First-principles data

PBEsol on r2SCAN geometries predicts that the recoil ejection of Cl from the surface of initially bare Si(100), with buckled dimers (p(2×2)), then modified (added Cl: 3.4 per nm²) (kick along the outward normal to the Cl atom, which has 1 Cl-Si bond to the surface and is outermost, 1.18 nm² cell at 0 K) (remark: the same calculation in r2SCAN missed its lab check on differences between elements' cohesive energies) has an unrelaxed binding energy of Cl (cost of removal as a neutral atom, all atoms fixed) of 4.33 eV.